DFT results

[r2SCAN] Ta4Mo3 in R-3m, on the lattice of V4Mo3: D(E) averaged from about 0.2 eV below to about 0.2 eV above EF = 0.462 states/eV per atom